DFT results

Crystal; Space group; Case; Method; Remark; Result
Cu5Zn4Al intermetallic; P4/mmm; -; r²SCAN; -; "G 44 GPa; modulus of elasticity in tension 119 GPa"
IrAgPb2; Fm-3m; -; r2SCAN, intrinsic part, bands filled at 300 K; -; "σ_SH (r2SCAN, spin ∥ spin current) 0 ħ/e S/cm; spin Hall conductivity (r2SCAN) 1028 ħ/e S/cm"
iron gallium silicide Fe3Ga2Si3; P-1; -; r²SCAN; -; "G 118 GPa; modulus of elasticity in tension 283 GPa"
Cu3Be intermetallic; P4/mmm; -; r²SCAN; -; bulk modulus B_0 160 GPa
lutetium scandium oxide Lu3ScO6; Ia-3; -; MPB, on r2SCAN with the gap of HSE06; -; short-wavelength limit of anomalous group-velocity dispersion in a waveguide 564 nm
CuPt-ordered Ga2AsP; R3m; (11-26) surface; r2SCAN+rVV10; -; E_surf 1.11 J m⁻²
tantalum gallium carbide Ta4Ga2C; Fd-3m; -; r²SCAN; -; "calculated density 13.92 g/cc; formation energy ΔE_cp relative to the most competing phases 52 meV atom⁻¹; atomisation energy per atom 6.90 eV/atom; density of states at the Fermi energy 0.27 per eV per atom"
indium aluminum phosphide InAlP2; P-4m2; -; r2SCAN+rVV10; -; volume 22.8 Å^3/atom
cesium zinc indium arsenide CsZnInAs2; Pnma; (100) facet; r2SCAN+rVV10; -; ionization potential (IP) 3.04 eV
potassium gadolinium sulfide KGdS2; R-3m; -; HSE; the magnetic order is undecided; total magnetic moment per atom 0.00 μB/atom
Li2NiPt3 intermetallic; P-62m; -; r²SCAN; -; "calculated density 13.42 g/cc; formation energy ΔE_cp relative to the most competing phases 92 meV atom⁻¹; atomisation energy per atom 4.54 eV/atom; density of states at the Fermi energy 0.47 per eV per atom"
Sr2RuPbC24H24Cl8; P-1; -; r2SCAN+rVV10; -; formation energy -0.45 eV/atom